Calculated properties

r2SCAN ΔSCF run on silicon (Si), selenium-boron pair (Se_Si–B_Si), charge +1, atom: Se with 1 B at 2.46 Å and 3 Si at 2.50 Å, part of the defect (remark: such values missed their lab check, which had only other elements; one k-point can split like atoms by about 0.3 eV) finished: Se 3d BE shift due to initial-state effects, relative to the Se-on-Si defect at q = 0 = 0.78 eV